HgCdSe2 (I-42d) / BLYP / volume 31.3 Å³ per atom
VPdIr2Pt2 (No. 12), m/n superlattice, m = 1, n = 1 / HSE06 hybrid DFT / near-Fermi-level density of states (DOS, window half-width ≈ 0.4 eV) 0.876 states/eV per atom
TiSnS4 (No. 74), m/n superlattice, m = 1, n = 1 / DFT (PBEsol) / volume 21.3 Å³ per atom
Ca2MoSeO8 (P2/c), 2 + 2 superlattice / HSEsol / computed bandgap 4.95 eV
MgNbFeCo (No. 123), m/n superlattice, m = 2, n = 2 / HSE06 hybrid DFT / computed bandgap 0.00 eV
KNaCu2Te2 (P-3m1) / PET-OMAD-S (machine-learned potential) / Voigt–Reuss–Hill shear modulus 19.79 GPa / VRH Young's modulus 49.24 GPa / C11 101.6 GPa / C12 39.08 GPa / C13 11.63 GPa / C33 28.13 GPa
Cr6CoRh (P-4m2), 2 + 2 superlattice / DFT (PBEsol) / volume 11.4 Å³ per atom
Ca2ZrSiO6 (P4/mmm), 1 + 1 superlattice / HSE06 hybrid DFT / volume 11.7 Å³ per atom
SrPtSnSiGe (No. 99), m/n superlattice, m = 1, n = 1 / PET-OMAD-S (machine-learned potential) / Voigt–Reuss–Hill shear modulus 33.40 GPa / VRH Young's modulus 88.15 GPa / νH 0.320 / aggregate compressional wave velocity VP 3.999 km s⁻¹ / polycrystalline transverse sound velocity 2.060 km s⁻¹ / Debye characteristic temperature from elastic data 248.2 K
NiO (No. 131) / PBEsol+DMFT / largest screened d-shell local moment in the paramagnetic phase 1.804 Bohr magnetons / max. instantaneous d moment 1.860 Bohr magnetons
FePtCo2Mn8 (No. 6) / DFT (PBEsol) (remark: doubtful) / average distance between Mn and its 12 nearest neighbours 2.501 Å
Ni2Sn2Al (No. 164) / r2SCAN-L / computed bandgap 0.00 eV
Cs2CaMgSb2 (P-4m2) / DFT (PBEsol) / C33 28.17 GPa / C44 6.85 GPa / highest zone-center phonon frequency of the computed cell 214.5 cm-1 / νH 0.267 / aggregate compressional wave velocity VP 2.857 km s⁻¹ / polycrystalline transverse sound velocity 1.611 km s⁻¹
SrCaNb2O6 (P4/mmm), 2 + 2 superlattice / vdW-DF-cx / near-Fermi-level density of states (DOS, window half-width ≈ 0.4 eV) 0.246 states/eV per atom
InGaSSe2, sheet / r2SCAN+D3(BJ) (remark: doubtful) / CBM depth below vacuum 4.02 eV
Cs2Pb2AsP (No. 160), m/n superlattice, m = 1, n = 1 / TASK / hole effective mass (harmonic mean over directions) 0.683 mₑ